First-principles data

Compound	Case	Functional	Remark	Result
a-InGaZnO₄ at a low density of 5.24 g/cm³	Zn atom (bonded to 3 O; 3.51 Å from the defect) at an O vacancy (charge 0; the missing O was bonded to 2 Ga and 1 Zn; nearest metals Ga at 1.6 Å, Ga at 1.7 Å, Zn at 2.6 Å, Ga at 3.3 Å and Zn at 3.5 Å)	r2SCAN	such values missed their lab check; a learned potential made the glass	⁶⁷Zn quadrupole coupling constant (C_Q) 53.5 MHz; asymmetry parameter η of the electric field gradient tensor 0.23
amorphous In-Zn oxide (In:Zn = 1:3)	Zn atom (bonded to 4 O; 3.59 Å from the defect) at an O vacancy holding one H (charge -1; as H on metal; the missing O was bonded to 1 In and 3 Zn; nearest metals Zn at 1.5 Å, Zn at 1.8 Å, In at 2.0 Å, Zn at 2.5 Å and Zn at 3.1 Å)	HSE06 on r2SCAN geometries	such values missed their lab check; a learned potential made the glass; it may ionize in a larger cell; metals trap two of the electrons, and in HSE06 such forms are almost never as stable as charge +1	⁶⁷Zn quadrupole coupling constant (C_Q) 24.7 MHz
amorphous In-Ga-Zn oxide (In:Ga:Zn = 1:3:6)	Zn atom (bonded to 3 O and 1 H; to 4 O without the defect; 1.74 Å from the defect) at an O vacancy holding one H (charge +1; as H on metal; the missing O was bonded to 1 Ga and 3 Zn; nearest metals Zn at 1.8 Å, Zn at 1.9 Å, Zn at 2.3 Å, Ga at 2.8 Å and Zn at 3.3 Å)	HSE06 on r2SCAN geometries	such values missed their lab check; a learned potential made the glass	⁶⁷Zn quadrupole coupling constant (C_Q) -15.8 MHz
amorphous In-Ga-Zn oxide (In:Ga:Zn = 1:1:2)	Zn atom (bonded to 4 O; 3.91 Å from the defect) at an O vacancy holding two H (charge 0; as two H on metals; the missing O was bonded to 2 In and 2 Zn; nearest metals Zn at 2.1 Å, Zn at 2.2 Å, In at 2.2 Å, In at 2.5 Å and Zn at 3.5 Å)	LAK on r2SCAN geometries	such values missed their lab check; a learned potential made the glass	⁶⁷Zn quadrupole coupling constant (C_Q) -11.7 MHz